monoclinic BaAlBO4 (space group P21/c); r²SCAN; density 4.51 g/cm³; energy above competing phases 32 meV/atom; cohesive energy 6.39 eV/atom
monoclinic BiTaO4 (bismuth tantalate) (space group P2/c); r²SCAN; density 9.43 g/cm³; energy above competing phases 30 meV/atom; cohesive energy 6.00 eV/atom; vs experiment: BiTaO4 (phase not stated): density = 9.149 g/cm³ (from XRD lattice parameters)
tetragonal Ti5Nb8 (space group I4/m); GGA-PBEsol; density 7.32 g/cm³; states at Fermi level 1.71 per eV per atom
rhombohedral SrIr2Ge (space group R-3m); r²SCAN; density 12.27 g/cm³; cohesive energy 5.48 eV/atom; states at Fermi level 0.44 per eV per atom
Zr5FePt3 (space group P63/mcm); r²SCAN; density 10.83 g/cm³; energy above competing phases 128 meV/atom; cohesive energy 6.29 eV/atom; states at Fermi level 0.91 per eV per atom
tetragonal Ag2BaHg2O4 (space group P4/nbm); r²SCAN; density 8.24 g/cm³; energy above competing phases -11 meV/atom; cohesive energy 3.18 eV/atom
BaPaNbO6 (space group P-6c2); r²SCAN; density 5.97 g/cm³; energy above competing phases 55 meV/atom; cohesive energy 6.92 eV/atom
CaMg6Pt3 (space group P-6m2); r²SCAN; density 6.22 g/cm³; cohesive energy 3.49 eV/atom; states at Fermi level 0.357 per eV per atom
orthorhombic BiIrSe (space group Pmn21); r²SCAN; density 11.98 g/cm³; energy above competing phases 29 meV/atom; cohesive energy 4.27 eV/atom; vs experiment: BiIrSe (pyrite type, P213): density = 12.82 g/cm³ (298 K, ordered, X-ray density)
cubic quadruple perovskite PbMn7O12; r²SCAN; density 6.38 g/cm³; cohesive energy 4.96 eV/atom; states at Fermi level 0.131 per eV per atom
berlinite (AlPO4) (space group P3121); r²SCAN; density 2.61 g/cm³; energy above competing phases -83 meV/atom; cohesive energy 5.92 eV/atom; vs experiment: density = 2.56 g/cm³ (berlinite)
orthorhombic AlOCl (aluminum oxychloride) (space group Pca21); r2SCAN+D4; density 2.34 g/cm³; energy above competing phases 33 meV/atom; vs experiment: AlOCl (Pmmn): density = 2.6 g/cm³ (powder, X-ray density, X-ray diffraction)
HfOS (space group R3m); GGA-PBE; density 5.88 g/cm³; cohesive energy 6.55 eV/atom
monoclinic Y2Br3 (yttrium sesquibromide) (space group C2/m); r2SCAN+D4; density 4.61 g/cm³; energy above competing phases -14 meV/atom
orthorhombic BaY2NiO5 (space group Immm); r2SCAN+U; density 6.11 g/cm³; energy above competing phases 0 meV/atom
trigonal Co2IO6 (space group P-31c); r²SCAN; density 6.08 g/cm³; energy above competing phases 36 meV/atom; cohesive energy 3.88 eV/atom
RbCeTe2 (space group R-3m); r2SCAN+rVV10; density 5.02 g/cm³; energy above competing phases -128 meV/atom; cohesive energy 4.21 eV/atom
hexagonal LaIr3B2 (space group P6/mmm); r²SCAN; density 14.68 g/cm³; energy above competing phases 41 meV/atom; states at Fermi level 0.33 per eV per atom
monoclinic Ca3La2O6 (space group C2/m); r²SCAN; density 4.48 g/cm³; energy above competing phases 137 meV/atom; cohesive energy 6.13 eV/atom
orthorhombic EuGdCuTe3 (space group Cmcm); GGA-PBE; density 7.02 g/cm³; energy above competing phases -17 meV/atom; cohesive energy 3.93 eV/atom
hübnerite (manganese tungstate); r2SCAN+rVV10; density 7.44 g/cm³; energy above competing phases -101 meV/atom; cohesive energy 6.22 eV/atom; vs experiment: density = 7 g/cm³ (huebnerite)
trigonal CaNi3P2 (space group P-3m1); r²SCAN; density 5.52 g/cm³; cohesive energy 4.56 eV/atom; states at Fermi level 0.483 per eV per atom
hexagonal K3Ta3O6(BO3)2 (space group P-62m); r²SCAN; density 5.54 g/cm³; energy above competing phases -17 meV/atom; cohesive energy 6.51 eV/atom; vs experiment: density = 5.61 g/cm³ (single crystal, measured density)
hexagonal YSc3O6 (space group P63/m); GGA-PBE; density 4.06 g/cm³; energy above competing phases 41 meV/atom; cohesive energy 7.04 eV/atom
orthorhombic Ba6NiHgSn (space group Immm), spin-restricted; r²SCAN; density 5.22 g/cm³; cohesive energy 2.55 eV/atom; states at Fermi level 1.058 per eV per atom
YPd6Tl (space group Fm-3m); r²SCAN; density 11.48 g/cm³; cohesive energy 4.39 eV/atom; states at Fermi level 0.442 per eV per atom
orthorhombic Na3AlP2 (space group Ibam); r²SCAN; density 1.96 g/cm³; energy above competing phases -67 meV/atom; cohesive energy 2.92 eV/atom; vs experiment: density = 1.94 g/cm³ (orthorhombic, calculated from X-ray cell)
orthorhombic Tl4CdTe3 (space group Iba2); r2SCAN+rVV10; density 8.40 g/cm³
orthorhombic Sm3Ir4Ga4 (space group Immm); GGA-PBE; density 11.67 g/cm³; states at Fermi level 0.67 per eV per atom
hexagonal YCo3Ni2 (space group P6/mmm); r²SCAN; density 7.78 g/cm³; energy above competing phases 43 meV/atom; cohesive energy 4.73 eV/atom; states at Fermi level 0.85 per eV per atom
monoclinic V6O13 (hexavanadium tridecaoxide) (space group C2/m); r2SCAN+U; density 3.92 g/cm³; energy above competing phases -8 meV/atom; states at Fermi level 0.10 per eV per atom; vs experiment: density = 3.9 g/cm³ (monoclinic)
Ti2Cl (space group R-3m); r2SCAN+rVV10; density 4.00 g/cm³; energy above competing phases 67 meV/atom; cohesive energy 4.60 eV/atom; states at Fermi level 0.53 per eV per atom